Calculated properties

HfNi3Zn2 [P-3m1, trigonal], (10-10)-oriented surface, 10.8 Å thick film; DFT-PBEsol; work function: 4.00 eV
Ga [Cmcm, orthorhombic], (010)-oriented surface, 12.0 Å thick film; TM; work function: 4.39 eV; vs lab value: Ga (orthorhombic, Cmce): work function 4.2 eV
FePt8, thin film exposing the (100) face, around 8 Å thick, {110} surface in the parent cubic setting, substitutional Ag on the outermost Pt sites; DFT-HSE06; work function: 4.09 eV
Ni2CuSn4 [R-3m, rhombohedral], (10-11)-oriented surface, 10.7 Å thick film; DFT-HSE06; work function: 4.41 eV